Simulation summary

## In-vacancy defect near the Al₂O₃–In₀.₅Ga₀.₅As(001) (cation-terminated) interface, in In₀.₅Ga₀.₅As, 0.3 Å from Al₂O₃/In₀.₅Ga₀.₅As interface 2, lower cation-terminated In₀.₅Ga₀.₅As(001) face, site coordinated by 2 As and 3 O
HSE06 results
remark: one site in one model; one charge is only metastable; includes a wider rearrangement of the stack; not converged with the cell's size; this method missed its lab check
0/-1 CTL relative to the In₀.₅Ga₀.₅As VBM: -0.14 eV
trap level (0/-1) below EC of In₀.₅Ga₀.₅As: 0.66 eV
Et − Ev (0/-1), a-Al₂O₃: 1.79 eV
CTL (0/-1) depth below the a-Al₂O₃ CBM: 3.64 eV
-1/-2 CTL relative to the In₀.₅Ga₀.₅As VBM: 1.46 eV
trap level (-1/-2) below EC of In₀.₅Ga₀.₅As: -0.94 eV